Simulation summary

With harmonic transition-state theory on RPBE//rev-vdW-DF2, we obtain for HCHO(ads) → HCO(ads) + H(ads) on Ru(0001) at a Cl precoverage of 5.9 nm⁻² (A = 1.02 nm²) (remark: any barrier to entering the layer is left out) a log10(reaction probability per collision from the gas) at 300 °C, site blocking by the layer ignored of -5.4. With harmonic transition-state theory on r2SCAN+rVV10//rev-vdW-DF2, we obtain for MoO2I2(ads) → MoOI2(ads) + O(ads) on Mo(110) at a Zn precoverage of 14.3 nm⁻² (A = 1.12 nm²) (remark: the same calculation in rev-vdW-DF2 missed its lab check on clean surfaces' barriers; DFT didn't follow the whole path; may be too fast, as any rise to the separated fragments isn't counted) a log10 of the reactive sticking probability at 300 °C of 0.0.